Computed values

ωB97M-V/SMD//B3LYP-D4 with no outer waters run on [Ni(NH3)(OH)(H2O)4]+ in water, octahedral, spin multiplicity 3 finished: HOMO energy = -9.387 eV, LUMO energy (may be a diffuse state) = 0.518 eV, continuum solvation energy = -352.4 kJ/mol, dipole moment (about the center of mass) = 8.88 D
ωB97M-V/SMD//B3LYP-D4 with no outer waters run on [Zn(SO3)(H2O)5] in aqueous solution, octahedral, singlet, ligand bound by 1 O; ligand, in any protonation state: sulfite finished: HOMO energy = -8.581 eV, LUMO energy (may be a diffuse state) = 0.530 eV, continuum solvation energy = -260.2 kJ/mol, dipole moment = 20.38 D
ωB97M-V/SMD//B3LYP-D4 with no outer waters run on aqueous [Co(C4H4O4)(H2O)5], octahedral, quartet, ligand bound by 1 carboxyl O; ligand, in any protonation state: succinate finished: HOMO energy = -9.806 eV, LUMO energy (may be a diffuse state) = 0.603 eV, continuum solvation energy = -216.5 kJ/mol, dipole moment = 14.86 D
ωB97M-V/SMD//B3LYP-D4 with no outer waters run on [ZrF(OH)3(H2O)2] in aqueous solution, distorted coordination octahedron, total spin 0 finished: HOMO energy = -10.844 eV, LUMO energy (may be a diffuse state) = 0.544 eV, continuum solvation energy = -198.6 kJ/mol, dipole moment = 15.30 D
ωB97M-V/SMD//B3LYP-D4 with no outer waters run on [Ni(C4H5NO4)(H2O)3] in aqueous solution, octahedral, triplet, ligand bound by 1 amine N and 2 carboxyl O; ligand, in any protonation state: L-aspartate finished: HOMO energy = -9.494 eV, LUMO energy (may be a diffuse state) = 0.612 eV, continuum solvation energy = -275.2 kJ/mol, dipole moment = 22.17 D
ωB97M-V/SMD//B3LYP-D4 with no outer waters run on [MnF(OH)(H2O)4] in aqueous solution, octahedral structure, 2S + 1 = 6 finished: HOMO energy = -8.116 eV, LUMO energy (may be a diffuse state) = 0.549 eV, continuum solvation energy = -186.4 kJ/mol, dipole moment = 7.01 D
ωB97M-V/SMD//B3LYP-D4 with no outer waters run on [Pb(NO3)(H2O)4]+ in water, roughly square pyramidal, singlet, ligand bound by 1 O; ligand, in any protonation state: nitrate finished: HOMO energy = -10.443 eV, LUMO energy (may be a diffuse state) = 0.472 eV, continuum solvation energy = -396.6 kJ/mol, dipole moment (about the center of mass) = 12.21 D
ωB97M-V/SMD//B3LYP-D4 with no outer waters run on [Ru(C3H4N2)2(H2O)4]³⁺ complex in water, octahedral, doublet, ligand bound by 2 ring N, protonated at ring N ×2; ligand, in any protonation state: pyrazole finished: HOMO energy = -9.864 eV, LUMO energy (may be a diffuse state) = -2.116 eV, continuum solvation energy = -1716.8 kJ/mol, dipole moment (about the center of mass) = 12.55 D
ωB97M-V/SMD//B3LYP-D4 with no outer waters run on aqueous [Ru(OH)2(H2O)4], distorted octahedral, singlet finished: HOMO energy = -7.134 eV, LUMO energy (may be a diffuse state) = 0.586 eV, continuum solvation energy = -152.3 kJ/mol, dipole moment = 6.03 D
ωB97M-V/SMD//B3LYP-D4 with no outer waters run on Hf(C2H4NO2)(OH)4⁻ (aq), distorted octahedral, singlet, ligand bound by 1 amine N and 1 carboxyl O; ligand, in any protonation state: glycinate finished: HOMO energy = -9.986 eV, LUMO energy (may be a diffuse state) = 0.806 eV, continuum solvation energy = -328.4 kJ/mol, dipole moment (about the center of mass) = 9.36 D
ωB97M-V/SMD//B3LYP-D4 with no outer waters run on MoCl(OH)3(H2O)2⁻ (aq), quartet state, octahedral geometry (remark: a structure keeps a stray imaginary mode) finished: HOMO energy = -7.079 eV, LUMO energy (may be a diffuse state) = 0.626 eV, continuum solvation energy = -403.3 kJ/mol, dipole moment (about the center of mass) = 15.21 D
ωB97M-V/SMD//B3LYP-D4 with no outer waters run on [Co(C2H7NO)(OH)(H2O)3]+ in water, octahedral, quartet, ligand bound by 1 alcohol OH and 1 amine N, protonated at coordinated alcohol O; ligand, in any protonation state: ethanolamine finished: HOMO energy = -9.179 eV, LUMO energy (may be a diffuse state) = 0.581 eV, continuum solvation energy = -322.1 kJ/mol, dipole moment (about the center of mass) = 6.22 D
ωB97M-V/SMD//B3LYP-D4 with no outer waters run on [Hf(HO2)2(O2)(OH)2]2− in water, distorted pentagonal bipyramidal, singlet, ligand bound by 4 O and 1 OH, protonated at O and coordinated O; ligand, in any protonation state: peroxide finished: HOMO energy = -8.584 eV, LUMO energy (may be a diffuse state) = 0.922 eV, continuum solvation energy = -892.4 kJ/mol, dipole moment (about the center of mass) = 8.32 D
ωB97M-V/SMD//B3LYP-D4 with no outer waters run on [Cu(NH3)2(OH)(H2O)2]+ in water, square pyramidal, doublet finished: HOMO energy = -9.646 eV, LUMO energy (may be a diffuse state) = -0.041 eV, continuum solvation energy = -321.2 kJ/mol, dipole moment (about the center of mass) = 8.12 D
ωB97M-V/SMD//B3LYP-D4 with no outer waters run on aqueous C4H16N3³⁺, singlet, protonated at amine N ×3; ligand, in any protonation state: diethylenetriamine finished: HOMO energy = -13.125 eV, LUMO energy (may be a diffuse state) = 0.851 eV, continuum solvation energy = -1824.6 kJ/mol, dipole moment (about the center of mass) = 3.74 D
ωB97M-V/SMD//B3LYP-D4 with no outer waters run on [Ce(C2O4)(H2O)6]+ in water, dodecahedral, doublet, ligand bound by 2 carboxyl O; ligand, in any protonation state: oxalate finished: HOMO energy = -8.878 eV, LUMO energy (may be a diffuse state) = 0.304 eV, continuum solvation energy = -680.7 kJ/mol, dipole moment (about the center of mass) = 34.64 D
ωB97M-V/SMD//B3LYP-D4 with no outer waters run on [MoOF3(HF)(H2O)] in aqueous solution, distorted octahedral, S = 1/2 finished: HOMO energy = -9.371 eV, LUMO energy (may be a diffuse state) = -0.201 eV, continuum solvation energy = -115.2 kJ/mol, dipole moment = 10.29 D
ωB97M-V/SMD//B3LYP-D4 with no outer waters run on [Fe(CN)5(H2O)]3- in aqueous media, octahedral, singlet, ligand bound by 5 C; ligand, in any protonation state: cyanide (remark: a species may have a lower form) finished: HOMO energy = -8.011 eV, LUMO energy (may be a diffuse state) = 1.087 eV, continuum solvation energy = -1540.5 kJ/mol, dipole moment (about the center of mass) = 10.98 D
ωB97M-V/SMD//B3LYP-D4 with no outer waters run on Cu(HO2)3(H2O)⁻ (aq), square planar, doublet, ligand bound by 3 O, protonated at O ×3; ligand, in any protonation state: peroxide finished: HOMO energy = -8.631 eV, LUMO energy (may be a diffuse state) = 0.260 eV, continuum solvation energy = -337.9 kJ/mol, dipole moment (about the center of mass) = 11.19 D
ωB97M-V/SMD//B3LYP-D4 with no outer waters run on [RuO3(OH)(H2O)] in aqueous solution, trigonal bipyramidal, doublet finished: HOMO energy = -10.285 eV, LUMO energy (may be a diffuse state) = -2.412 eV, continuum solvation energy = -78.2 kJ/mol, dipole moment = 5.15 D
ωB97M-V/SMD//B3LYP-D4 with no outer waters run on [WCl5(H2O)] in aqueous solution, octahedral, one unpaired electron finished: HOMO energy = -9.367 eV, LUMO energy (may be a diffuse state) = -2.635 eV, continuum solvation energy = -62.8 kJ/mol, dipole moment = 8.25 D
ωB97M-V/SMD//B3LYP-D4 with no outer waters run on Au(SO3)(H2O)⁻ (aq), linear, singlet, ligand bound by 1 S; ligand, in any protonation state: sulfite finished: HOMO energy = -8.657 eV, LUMO energy (may be a diffuse state) = 0.705 eV, continuum solvation energy = -402.9 kJ/mol, dipole moment (about the center of mass) = 21.91 D
ωB97M-V/SMD//B3LYP-D4 with no outer waters run on [Sn(C2H3O2)(OH)3(H2O)2] in aqueous solution, distorted octahedral, singlet, ligand bound by 1 carboxyl O; ligand, in any protonation state: acetate finished: HOMO energy = -10.749 eV, LUMO energy (may be a diffuse state) = 0.254 eV, continuum solvation energy = -141.6 kJ/mol, dipole moment = 6.07 D
ωB97M-V/SMD//B3LYP-D4 with no outer waters run on [Au(C3H4N2)(OH)(H2O)2]2+ in water, square planar, singlet, ligand bound by 1 ring N, protonated at ring N; ligand, in any protonation state: imidazole finished: HOMO energy = -9.936 eV, LUMO energy (may be a diffuse state) = -1.633 eV, continuum solvation energy = -893.4 kJ/mol, dipole moment (about the center of mass) = 5.89 D
ωB97M-V/SMD//B3LYP-D4 with no outer waters run on [Ce(C2H4NO2)2(H2O)5]+ in water, tricapped trigonal prismatic, doublet, ligand bound by 2 amine N and 2 carboxyl O; ligand, in any protonation state: glycinate finished: HOMO energy = -8.590 eV, LUMO energy (may be a diffuse state) = 0.377 eV, continuum solvation energy = -503.7 kJ/mol, dipole moment (about the center of mass) = 13.68 D
ωB97M-V/SMD//B3LYP-D4 with no outer waters run on [Ni(C2H2O2S)(H2O)4] in aqueous solution, octahedral, triplet, ligand bound by 1 carboxyl O and 1 thiol S; ligand, in any protonation state: thioglycolate finished: HOMO energy = -7.854 eV, LUMO energy (may be a diffuse state) = 0.527 eV, continuum solvation energy = -237.9 kJ/mol, dipole moment = 20.33 D
ωB97M-V/SMD//B3LYP-D4 with no outer waters run on [In(C3H2O4)(H2O)4]+ in water, octahedral, singlet, ligand bound by 2 carboxyl O; ligand, in any protonation state: malonate finished: HOMO energy = -10.126 eV, LUMO energy (may be a diffuse state) = 0.076 eV, continuum solvation energy = -554.2 kJ/mol, dipole moment (about the center of mass) = 23.46 D
ωB97M-V/SMD//B3LYP-D4 with no outer waters run on [Ni(C3H4N2)2(H2O)4]2+ in water, octahedral, triplet, ligand bound by 2 ring N, protonated at ring N ×2; ligand, in any protonation state: imidazole finished: HOMO energy = -9.182 eV, LUMO energy (may be a diffuse state) = 0.516 eV, continuum solvation energy = -760.2 kJ/mol, dipole moment (about the center of mass) = 4.43 D
ωB97M-V/SMD//B3LYP-D4 with no outer waters run on Cu(NO3)(OH)⁻ (aq), linear, singlet, ligand bound by 1 O; ligand, in any protonation state: nitrate finished: HOMO energy = -8.774 eV, LUMO energy (may be a diffuse state) = 0.784 eV, continuum solvation energy = -226.1 kJ/mol, dipole moment (about the center of mass) = 3.18 D
ωB97M-V/SMD//B3LYP-D4 with no outer waters run on [In(C6H5O7)(H2O)3] in aqueous solution, octahedral, singlet, ligand bound by 1 alcohol O and 2 carboxyl O, protonated at carboxyl O; ligand, in any protonation state: citrate finished: HOMO energy = -9.616 eV, LUMO energy (may be a diffuse state) = 0.185 eV, continuum solvation energy = -383.9 kJ/mol, dipole moment = 28.88 D
ωB97M-V/SMD//B3LYP-D4 with no outer waters run on [Co(NH3)3(H2O)3]2+ in water, quartet state, octahedral geometry finished: HOMO energy = -9.935 eV, LUMO energy (may be a diffuse state) = 0.504 eV, continuum solvation energy = -837.7 kJ/mol, dipole moment (about the center of mass) = 3.52 D
ωB97M-V/SMD//B3LYP-D4 with no outer waters run on aqueous [VOCl(H2O)4]⁺, distorted octahedral, doublet finished: HOMO energy = -10.048 eV, LUMO energy (may be a diffuse state) = 0.021 eV, continuum solvation energy = -399.3 kJ/mol, dipole moment (about the center of mass) = 15.08 D